Within r²SCAN, BIn3N6Y2 in Cm, No. 8 is found to have an average of the 6 shortest interatomic distances from the B site of 2.330 Å.

Within GGA-PBE, BN5Sc4 in C2/m, No. 12 is found to have an average of the 6 shortest interatomic distances from the B site of 2.105 Å.